- Mo-Al compound Mo₃Al (Pm3̄n), Cr₃Si-type crystal, [010] shear loading on (001), cell otherwise free to relax: DFT-r2SCAN min. phonon freq. (28% shear strain, small-supercell q-points, excl. Γ acoustic modes, imaginary if < 0) 0.94 THz
- Pt₂Si (diplatinum silicide) (I4/mmm), tensile axis ∥ [001], all other σ_ij = 0: DFT-r2SCAN minimum phonon frequency over q-points commensurate with a small supercell at a tensile strain of 12.5% (excluding acoustic modes at Γ, imaginary given as negative) 1.45 THz, minimum phonon frequency over q-points commensurate with a small supercell at a tensile strain of 15% (excluding acoustic modes at Γ, imaginary given as negative) 1.16 THz
- CdTe (cadmium telluride) (F4̄3m), (111) biaxial tension, equal in-plane strains, zero out-of-plane normal stress: DFT-r2SCAN (remark: past the first instability in r2SCAN) lowest vibrational frequency of a small supercell biaxially strained by 16% (rigid translations removed, imaginary shown as negative) -0.89 THz
- RuSi (ruthenium monosilicide) (Pm3̄m), relaxed [111] tensile loading at a fixed hydrostatic pressure of 8 GPa, with the pressurized crystal as the stress and strain reference: DFT-r2SCAN (remark: past the first instability in r2SCAN) minimum phonon frequency over q-points commensurate with a small supercell at a tensile strain of 10% (excluding acoustic modes at Γ, imaginary given as negative) -1.81 THz, minimum phonon frequency over q-points commensurate with a small supercell at a tensile strain of 17.5% (excluding acoustic modes at Γ, imaginary given as negative) -4.01 THz
- VC (vanadium carbide) (Fm3̄m), tensile axis ∥ [100], all other σ_ij = 0: DFT-r2SCAN (remark: past the first instability in r2SCAN) minimum phonon frequency over q-points commensurate with a small supercell at a tensile strain of 5% (excluding acoustic modes at Γ, imaginary given as negative) -0.83 THz, minimum phonon frequency over q-points commensurate with a small supercell at a tensile strain of 7.5% (excluding acoustic modes at Γ, imaginary given as negative) -3.09 THz, minimum phonon frequency over q-points commensurate with a small supercell at a tensile strain of 10% (excluding acoustic modes at Γ, imaginary given as negative) -4.14 THz, minimum phonon frequency over q-points commensurate with a small supercell at a tensile strain of 15% (excluding acoustic modes at Γ, imaginary given as negative) -8.65 THz
- TaAl₃ (tantalum trialuminide) (I4/mmm), D0₂₂ structure, compressive loading in the [100] direction, remaining stresses relaxed: DFT-r2SCAN lowest vibrational frequency of a small supercell strained 10% in compression (rigid translations removed, imaginary shown as negative) 1.08 THz
- GeTe (germanium telluride) (R3m), polar rhombohedral structure, in biaxial tension in (10-10), equal strains in the plane, free along its normal: DFT-r2SCAN (remark: past the first instability in r2SCAN) lowest vibrational frequency of a small supercell biaxially strained by 6% (rigid translations removed, imaginary shown as negative) 1.21 THz, lowest vibrational frequency of a small supercell biaxially strained by 8% (rigid translations removed, imaginary shown as negative) 1.11 THz, lowest vibrational frequency of a small supercell biaxially strained by 14% (rigid translations removed, imaginary shown as negative) 0.48 THz
- Rh (rhodium) (Fm3̄m), under uniaxial strain perpendicular to (110), in-plane lattice parameters fixed: DFT-r2SCAN (remark: run without spin, though a magnetic state lies lower at the highest stress; past the first instability in r2SCAN) minimum phonon frequency over q-points commensurate with a small supercell at a tensile strain of 12% (excluding acoustic modes at Γ, imaginary given as negative) -0.58 THz, minimum phonon frequency over q-points commensurate with a small supercell at a tensile strain of 21% (excluding acoustic modes at Γ, imaginary given as negative) -2.05 THz